Within MS0, the neutral calcium vacancy in LaMg2Ca in Fm-3m, no. 225 (supercell of 32 atoms) is found to have a DOS within ~0.4 eV of E_F of 0.840 states/eV per atom.
Neutral boron at an interstitial site in Bi3Sn3Cu4Au2 in P3m1, no. 156 (supercell of 36 atoms) was studied in DFT-LDA, where its DOS within ~0.4 eV of E_F equals 0.381 states/eV per atom.
Within DFT (PBEsol), Zr2Ti4CrN7 in I4/mmm (remark: not the ground state) is found to have a DOS within ~0.4 eV of E_F of 0.408 states/eV per atom, a spin polarization near the Fermi level of -0.68 % and a maximum site-projected spin moment of 2.070 μB.
TaCr5 in Cmmm was studied in r2SCAN meta-GGA, where its DOS within ~0.4 eV of E_F equals 0.596 states/eV per atom.